First-principles data

| formula | space group | method | relative energy E_rel (reference: R3m structure) [meV per atom] |
|---|---|---|---|
| 2H-silicon carbide | P6_3mc | PBE | 3.33 |